## GaAlPSb in R3m, (11-20) surface, 8.3 Å film
DFT-PBE results
electron affinity (EA): 4.02 eV

## ScTeCl, freestanding sheet, under +1% of biaxial strain in its plane
DFT-PBE results
remark: doubtful
electron affinity (EA): 3.81 eV

## 2H-aluminum phosphide (11-20) surface, 9.6 Å film
DFT (LDA) results
electron affinity (EA): 4.14 eV

## SiO₂ (silica), thin film exposing the (001) face, about 9 Å thick, with S for the outermost O
HSEsol results
electron affinity (EA): 3.86 eV

## Ga₄C₃ (11-20) surface in R-3m, no. 166, 8.4 Å film
DFT-PBEsol results
electron affinity (EA): 4.19 eV

## hexagonal-diamond Ge in P63/mmc, (11-20) surface, 4.0 Å film, hydrogen-capped
DFT (LDA) results
electron affinity (EA): 2.93 eV

## In2SeS in P63mc, sheet, 1 layer
PBE+D3 results
remark: doubtful
electron affinity (EA): 4.59 eV

## hexagonal diamond silicon (0001) surface in P6₃/mmc, no. 194, 9.5 Å film, hydrogen-capped
DFT-PBE results
electron affinity (EA): 3.74 eV

## In4Ga4Se3STe4, sheet
DFT-PBE results
remark: doubtful
electron affinity (EA): 3.88 eV

## HfSiO₄ (hafnium silicate) in Cmmm, no. 65, (010) surface plane, 13.1 Å film
DFT-PBEsol results
electron affinity (EA): 5.71 eV

## ScBSe3 in I-4m2, (100) surface, 7.2 Å film
DFT-r2SCAN results
electron affinity (EA): 5.69 eV

## cubic Ag2O in Pn-3m, (111) surface, 5.4 Å film
DFT-HSE06 results
electron affinity (EA): 4.30 eV

## rutile GeO2 in P42/mnm, (001) surface, 5.8 Å film
PBE+D3(BJ) results
electron affinity (EA): 5.80 eV

## GaAlO₃ (11-20) surface in R-3, no. 148, 4.9 Å film
DFT-PBEsol results
electron affinity (EA): 4.68 eV

## SnSi₅ (010) surface in Imm2, no. 44, 11.9 Å film, hydrogen-capped
DFT (LDA) results
electron affinity (EA): 3.80 eV

## InSbSe₃ in R3m, no. 160, freestanding sheet, 2 layers
DFT-HSE06 results
remark: doubtful
electron affinity (EA): 5.46 eV

## rock-salt rubidium fluoride (001) surface, 8.6 Å film
DFT-r2SCAN results
electron affinity (EA): 0.40 eV

## Ta₂O₅ (tantalum pentoxide) in Cmmm, no. 65, (010) surface plane, 13.0 Å film
PBE0@PBE results
electron affinity (EA): 3.70 eV
experiment: Ta2O5 (phase not stated): electron affinity = 3.3 eV

## MgCdHg3S5 in Imm2, (100) surface, 4.1 Å film
DFT-PBE results
electron affinity (EA): 4.14 eV

## Pb₃Sn₂S₂Se₃ (11-20) surface in R-3m, no. 166, 8.6 Å film
HSEsol results
electron affinity (EA): 3.49 eV

## CdPSe3 in R-3, sheet, 2 layers
PBEsol+D3 results
electron affinity (EA): 4.40 eV

## MgO in Fm-3m, (001) surface, 17.0 Å film
DFT-r2SCAN results
electron affinity (EA): 1.22 eV
experiment: MgO (Fm-3m): electron affinity = 1 eV

## bcc mercury (001) surface, 3.8 Å film
WC results
electron affinity (EA): 3.76 eV

## orthorhombic-I hafnium oxide (001) surface in Pbca, no. 61, 5.0 Å film
DFT-PBEsol results
electron affinity (EA): 4.11 eV
experiment: HfO2 (phase not stated): electron affinity = 2.5 eV